A nanosheet of tantalum(IV) selenide (TaSe2) (space group Cmce) (2-layer) was studied in rev-vdW-DF2, where its density of states within about 0.2 eV of the Fermi level equals 0.850 states/eV per atom.
Within r2SCAN, the Ni5Ge(010) surface (space group Cmmm) (d_slab = 10.4 Å) (remark: doubtful: it includes the strain energy of another functional's geometry) is found to have a surface energy of 2.59 J/m2.